Q: What does optB88-vdW give for Sn₂Si₄C₃Ge₃ (P1)?
A: The near-Fermi-level density of states (DOS, window half-width ≈ 0.4 eV) is 0.194 states/eV per atom.

Q: What does BEEF-vdW give for Zn₃TlInSe₆ (R3)?
A: The electron band mass is 0.07 m₀.

Task: estimate the hybrid DFT (HSE06) result for Rh₂Ir₃Pt₃ (C222).
Answer: bulk modulus B 329 GPa

Task: estimate the hybrid DFT (HSE06) result for a neutral silver vacancy (site 4 of 5) in NiAg₅Cu₆Sn₄ (Pm) (32 atoms per supercell, pure elements as reference) (remark: doubtful: it includes the strain energy of another functional's geometry).
Answer: E_form 0.17 eV

Q: What does hybrid DFT (HSE06) give for Fe₂Pd₄SeS₃ (Cm)?
A: The near-Fermi-level density of states (DOS, window half-width ≈ 0.4 eV) is 0.252 states/eV per atom.

Task: estimate the DFT (r2SCAN) result for AgAl₃In₂Se₈ (P4̄).
Answer: electron band mass 0.21 m₀

Q: What does rigid-ion Morse (force field) give for the (10-11) surface of SrO (P63/mmc) (6.0 Å film)?
A: The surface energy γ is 0.84 J/m2.

Q: What does r2SCAN+SOC give for WRu₃Si₂ (P4/mmm)?
A: The near-Fermi-level density of states (DOS, window half-width ≈ 0.2 eV) is 0.340 states/eV per atom.